When the recoil ejection of H from the surface of Si(110)–H (one H per top Si atom) modified by 9.6 nm⁻² of added H (topmost H, bonded to 1 surface Si atom, initial velocity along the outward normal, 1.25 nm² supercell, T = 0 K) is calculated with RPBE on r2SCAN geometries (remark: the same calculation in r2SCAN missed its lab check on differences between elements' cohesive energies), the single-point removal energy of neutral H with no geometry optimization is 3.60 eV. When the recoil ejection of HfCl from the surface of rearranged form of bare monoclinic HfO2(001), then modified (added HCl: 2.8 per nm²) (HfCl with 5 Hf-O bonds to the surface given a translational kick straight out along the normal, its Hf starting 2.05 Å under the highest atom, in a 1.06 nm² cell at 0 K) is calculated with HSE06 on r2SCAN geometries (remark: not checked against measurements), the energy to remove a neutral HfCl fragment to infinity without any relaxation is 19.63 eV.